DFT results

A neutral germanium-site vacancy (VGe) in CoGeY in #62 (Ge-rich) was studied in r2SCAN, where its unrelaxed E_form equals 3.90 eV and its change in net magnetisation equals 0.7 μ_B.